First-principles data

Ag1 Hf3 Pd12 in P4/mmm, tetragonal
functional: r²SCAN
mean Bader basin volume (Hf): 12.3 Å³
mean Bader basin volume (Pd): 16.6 Å³
mean Bader basin volume (Ag): 15.7 Å³

Ir2 La8 Pd1 Ru1 in P2/m, monoclinic
functional: r²SCAN
mean Bader basin volume (La): 31.3 Å³
mean Bader basin volume (Ru): 36.6 Å³
mean Bader basin volume (Ir): 39.0 Å³
mean Bader basin volume (Pd): 38.5 Å³